Simulation summary

Nowotny–Juza LiMgAs; LDA; E<sub>f</sub> -0.8 eV per atom
Cd<sub>3</sub>HgSTe<sub>3</sub> in Pm; PET-OMat-S (machine-learned potential) (remark: without LO-TO splitting); ω<sub>max</sub>(Γ) 226 1/cm
Mn7Al2 in P-3m1; PBEsol (remark: doubtful); volumetric mass density 7.264 g cm⁻³; nearest-neighbor distance averaged over all atoms 2.356 Å; lattice parameter a 3.974 Å; length of lattice vector c 7.330 Å; avg. 1NN shell distance (Mn site) 2.495 Å
CdZnPb2Sb4 in I-4; r2SCAN; calculated bandgap 0.0 eV